the cubic GaAs(100)/tetragonal ZnGeAs2(100) heterointerface, fit 2 was studied in r2SCAN+rVV10 with HSE06 band edges (remark: not checked against measurements), where its valence-band edge of GaAs above that of ZnGeAs2 equals -0.12 eV and its conduction-band edge of GaAs above that of ZnGeAs2 equals 0.16 eV.